{"compound": "ScNiSn", "space_group": "P-62m, No. 189", "method": "r2SCAN+rVV10", "energy of formation [eV/atom]": -0.69}
{"compound": "Ta2MoVS8", "space_group": "Pmm2, No. 25", "system": "Cl dopant on a S site (Cl(S)) (next to 2 Ta and 1 V), doped with 6.25% chlorine", "method": "HSE12s", "largest spin moment on one atom [μB]": 1.640}
{"compound": "PtAg", "space_group": "Pmmn", "system": "Pb substituting for Ag, 1 in 16", "method": "r²SCAN", "density of states within about 0.4 eV of the Fermi level [states/eV per atom]": 0.418}
{"compound": "AgCu2Sn4", "system": "(10-11) film, about 7 Å thick (on the ordered crystal's own axes), with Al for the outermost Sn", "method": "GGA-PBEsol", "mean distance to the nearest neighbour [Å]": 2.569, "height between the outermost atoms [Å]": 5.131, "distance from a replaced site to the nearest atom of the rest of the film [Å]": 2.549}
{"compound": "In4GaAsSb4", "space_group": "R3m, No. 160", "system": "(11-20) surface plane, thickness t = 4.5 Å", "method": "r²SCAN", "ionization energy [eV]": 5.09}
{"compound": "Ca4Pd2Au", "space_group": "R-3m, No. 166", "system": "(0001) surface plane, thickness t = 8.1 Å", "method": "r²SCAN", "computed band gap [eV]": 0.00}
{"compound": "HfIr5Al4", "space_group": "P4/mmm, No. 123", "system": "(110) surface plane, thickness t = 6.3 Å", "method": "BEEF-vdW", "remark": "doubtful: it includes the strain energy of another functional's geometry", "surface energy [J/m2]": 2.22}
{"compound": "Ti3Co2Cu", "system": "(110) film, thickness: approx. 8 Å", "method": "DFT-LDA", "density of states within about 0.2 eV of the Fermi level [states/eV per atom]": 1.112, "largest spin moment on one atom [μB]": 0.009}
{"compound": "BaAs2O6", "space_group": "C2/c, No. 15", "system": "P dopant on an As site (PAs) (6-fold site), sublattice concentration 1/8", "method": "r²SCAN", "substitution energy [eV]": -2.30}
{"compound": "CeCu2In", "space_group": "Fm-3m, No. 225", "method": "r²SCAN", "density of states within about 0.4 eV of the Fermi level [states/eV per atom]": 0.733}
{"compound": "TiMoS4", "space_group": "P-6m2, No. 187", "method": "rev-vdW-DF2", "energy of formation [eV/atom]": -1.17}
{"compound": "KNaZnSe2", "system": "(001) film, thickness t ≈ 8 Å (ordered-cell indices)", "method": "GGA-PBEsol", "ionization energy [eV]": 4.64}
{"compound": "AgBi2O3F", "space_group": "P21/m, No. 11", "system": "Ca dopant on an Ag site (CaAg), sublattice concentration 1/4", "method": "HSE", "remark": "doubtful: it includes the strain energy of another functional's geometry", "substitution energy [eV]": -3.49}
{"compound": "MoWIr2Rh6Ni6", "space_group": "I-42m, No. 121", "method": "MS-PBEl", "remark": "doubtful: it includes the strain energy of another functional's geometry", "energy of mixing from MoIrRh3Ni3 and WIrRh3Ni3 in the P-4m2 structure [meV/atom]": -4.053}
{"compound": "Be2ZnSe3", "space_group": "Cc, No. 9", "system": "(010) surface plane, thickness t = 16.9 Å", "method": "HSEsol", "ionization energy [eV]": 6.40}
{"compound": "TiNb4C4", "space_group": "I4/m, No. 87", "system": "(001) surface plane, thickness t = 4.4 Å", "method": "GGA-PBEsol", "work function [eV]": 3.50}
{"compound": "corundum-type dititanium trioxide", "space_group": "R-3c, No. 167", "system": "(11-20) surface plane, thickness t = 10.1 Å", "method": "HSE", "remark": "doubtful: this k-mesh is coarse for a metal", "ionization energy [eV]": 4.08}
{"compound": "IrNi5", "space_group": "Amm2", "method": "PET-OMat-S (machine-learned potential)", "energy of formation [eV/atom]": 0.05}
{"compound": "NaHf3O6", "space_group": "Cm, No. 8", "method": "GGA-PBEsol", "density of states within about 0.4 eV of the Fermi level [states/eV per atom]": 0.306}
{"compound": "Ti3Sn2N5", "space_group": "C2/m, No. 12", "system": "(100) surface plane, thickness t = 5.0 Å", "method": "PET-OMat-S (machine-learned potential)", "surface energy [J/m2]": 0.05}
{"compound": "nickel monoboride", "space_group": "Pnma, No. 62", "method": "BEEF-vdW", "density of states within about 0.2 eV of the Fermi level [states/eV per atom]": 0.397}
{"compound": "MgPb2SnTe4", "space_group": "P2/m, No. 10", "system": "neutral Mg vacancy (VMg), relative to the pure elements, supercell of 32 atoms", "method": "r2SCAN+SOC", "remark": "doubtful: it includes the strain energy of another functional's geometry", "defect formation energy [eV]": 1.98}
{"compound": "CsRbO", "space_group": "R3m", "method": "SevenNet-l3i5 (machine-learned potential)", "energy of formation [eV/atom]": -0.97}
{"compound": "Y2OS2", "space_group": "P21/c, No. 14", "system": "(001) surface plane, thickness t = 13.4 Å", "method": "HSE03", "remark": "doubtful: it includes the strain energy of another functional's geometry", "surface energy [J/m2]": 0.79}